Calculated properties

Compound & Space group & Functional & Result \\
\hline
HfTa6Mo2 & C2/m, No. 12 & DFT (r2SCAN) & average Bader volume per Hf atom 15.1 Å^3; average Bader volume per Ta atom 17.9 Å^3; average Bader volume per Mo atom 19.0 Å^3 \\
NbNiP & Pnma & DFT (r2SCAN) & average Bader volume per Nb atom 13.0 Å^3; average Bader volume per Ni atom 10.7 Å^3; average Bader volume per P atom 14.9 Å^3 \\